Crystal  System  Method  Remark  Result
SiMe3Cl adsorbed on hydroxylated monoclinic ZrO2(001), with 7.5 bridging OH per nm²  molecular adsorption, coverage 0.93 nm⁻²  r2SCAN+rVV10  at best metastable, as a reacted form is lower in r2SCAN+rVV10  surface distortion energy 0.07 eV; E(adsorbate in adsorbed geometry) − E(relaxed free adsorbate) 0.03 eV; interaction energy of the deformed adsorbate and surface -0.75 eV; nonlocal correlation contribution to the adsorption energy (dispersion) -0.35 eV
OH on As-S-dimer-terminated GaAs(100) with (2×2) periodicity  molecular adsorption, coverage 0.78 nm⁻²  r2SCAN+rVV10  a self-trapped state could be lower; the gap nearly closes, so it's sensitive to the cell and method; a bond of the surface opens  surface distortion energy 1.25 eV; E(adsorbate in adsorbed geometry) − E(relaxed free adsorbate) 0.01 eV; interaction energy of the deformed adsorbate and surface -3.40 eV; nonlocal correlation contribution to the adsorption energy (dispersion) -0.10 eV; ΔZPVE upon adsorption 0.13 eV; highest harmonic ν̃ of the adsorbate 3788 cm-1
Si2H6 on 1 ML CH3-capped Si(111) (one CH3 atop each top Si)  molecular adsorption, coverage 0.87 nm⁻²  r2SCAN+rVV10  -  surface distortion energy 0.00 eV; E(adsorbate in adsorbed geometry) − E(relaxed free adsorbate) 0.05 eV; interaction energy of the deformed adsorbate and surface -0.28 eV; nonlocal correlation contribution to the adsorption energy (dispersion) -0.18 eV
NH2 on pristine rutile-type GeO2(110)  molecular adsorption, coverage 0.93 nm⁻²  r2SCAN+rVV10  -  surface distortion energy 0.36 eV; E(adsorbate in adsorbed geometry) − E(relaxed free adsorbate) 0.14 eV; interaction energy of the deformed adsorbate and surface -2.20 eV; nonlocal correlation contribution to the adsorption energy (dispersion) -0.17 eV; ΔZPVE upon adsorption 0.14 eV; highest harmonic ν̃ of the adsorbate 3517 cm-1